crystal; space group; system; functional; frequency below which phonons contribute 50% of κ_L [cm⁻¹]; frequency below which phonons contribute 90% of κ_L [cm⁻¹]
PdGeF6; P-31c; at 600 K; r2SCAN meta-GGA; 46; 125
CeMo6S8; R-3; at 600 K; r2SCAN meta-GGA; 48; 129
CeLi3Sb2; P-3m1; at 600 K; r2SCAN meta-GGA; 46; 86
Hf3InF15; R-3c; at 300 K; r2SCAN meta-GGA; 62; 174
CsAs3O8; C2/c; at 300 K; r2SCAN meta-GGA; 70; 316
CuInSe2; P3m1; at 300 K; r2SCAN+rVV10; 32; 62
Ba6Te5S; C2/m; at 600 K; r2SCAN+rVV10; 34; 73
Rh5Ta4Sb5; I-4; at 600 K; r2SCAN meta-GGA; 45; 107
Cu2S; P43212; at 300 K; r2SCAN meta-GGA; 41; 101
La3SbO7; Cmcm; at 300 K; r2SCAN meta-GGA; 54; 295
CrHfNbO6; P42nm; at 600 K; r2SCAN+U; 73; 237
YOS; Cmce; at 300 K; r2SCAN meta-GGA; 96; 356
LS2; Pbcn; at 300 K; r2SCAN meta-GGA; 72; 243
ZnScAlS4; Imma; at 600 K; r2SCAN meta-GGA; 51; 153
Fe6O7F5; C2; at 600 K; r2SCAN+U; 80; 242
UVSe3; Pnma; at 600 K; r2SCAN meta-GGA; 38; 138
Cu2MoS4; P-42m; at 600 K; r2SCAN+rVV10; 52; 128
ZrCrSbO6; P42nm; at 300 K; r2SCAN+U; 82; 213
Er2Cu(SO4)2(TeO3)2; P-1; at 300 K; r2SCAN meta-GGA; 45; 199
SrPdP2O8; C2/c; at 600 K; r2SCAN meta-GGA; 62; 456
Ba2TbNbO6; I4/m; at 300 K; r2SCAN meta-GGA; 127; 349
ZrSr2O4; Pbam; at 300 K; r2SCAN meta-GGA; 69; 203
lautite (CuAsS); -; at 300 K; r2SCAN meta-GGA; 38; 86
ZnSnAsP; I212121; at 600 K; r2SCAN meta-GGA; 35; 84
UAg2Tl2S4; C2/m; at 300 K; r2SCAN meta-GGA; 28; 181
Al3Ca3SbSi2O14; P321; at 300 K; r2SCAN meta-GGA; 116; 487
ZnCdSe2; P-4m2; at 300 K; r2SCAN+rVV10; 33; 83
δ-tantalum oxide nitride; -; at 600 K; r2SCAN meta-GGA; 62; 243
SnAl2O4; Ama2; at 300 K; r2SCAN meta-GGA; 54; 299
Ba3Hf2O5S2; I4/mmm; at 300 K; r2SCAN meta-GGA; 64; 250
Ga2Se5; I4/m; at 600 K; r2SCAN+rVV10; 41; 104
lutetium oxide bromide; P4/nmm; at 300 K; r2SCAN+rVV10; 81; 453